DFT results

rev-vdW-DF2 predicts that AlH(CH3)2 adsorbed on Al-terminated RuAl(100) precovered with 1.9 chd per nm² (1.61 nm² cell, chd: 1,3-cyclohexadiene) (remark: this method missed its lab check on clean surfaces) has an adsorbate binding energy (negative = attractive) of -2.06 eV.
r²SCAN+rVV10 predicts that the clean TiO2-terminated tetragonal SrTiO3(001) surface after substitution of 9.9 O nm⁻² by 2 F each (surface unit cell of 1.21 nm²) (remark: a rebuilt layer, which a real surface needn't reach; the slab may be too thin) has a change in vacuum level on surface modification, aligned to the potential in the slab interior of 0.80 eV.
HSE06 ΔSCF on r²SCAN+rVV10 geometries gives an O atom (bonded to C, and to Ga of the surface; accepting an H bond from O) of intact adsorbed acetylacetone (enol) on bare (110) face of In0.5Ga0.5As (θ = 0.69 nm⁻²) (remark: its lab check passed, but had no case like this; the alloy is an ordered stand-in; less sure, as electrons probably drifted into a level that the hole pulls down) an EB(O 1s) (adsorbate-free surface E_vac = 0, calibrated to one experimental line) of 537.38 eV.
r²SCAN predicts that a Ga atom (bonded to 5 O; 3.84 Å from the defect) at an O vacancy (charge +2; the missing O was bonded to 3 Ga; nearest metals Ga at 1.6 Å, Ga at 2.0 Å, Ga at 2.1 Å, In at 2.9 Å and Ga at 3.6 Å) in amorphous InGaO_x (In/Ga = 1/5) (remark: not checked against measurements; a learned potential made the glass; without the cell's charged background, about 0.2 eV higher per unit of positive charge; with the core hole its sign may differ) has an initial-state contribution to the Ga 1s binding energy shift from the average over Ga atoms in the defect-free film of 0.07 eV and a Ga 1s BE shift (initial state only, same atom, defective minus pristine) of -0.17 eV.